Simulation summary

* clean ruthenium (0001) surface, reaction [C5H9O2]* + HfCl4 → Cl* + [C5H9O2]HfCl3* at a full inhibitor layer of pivalic acid (bound by tBuCOOH → C5H9O2* + ½ H2; 3.8 per nm²), supercell area of 1.57 nm²: r2SCAN+rVV10 (remark: not checked against measurements; a product has no bond to the surface, and might desorb) reaction energy (from the separated reactants to the adsorbed products) -1.58 eV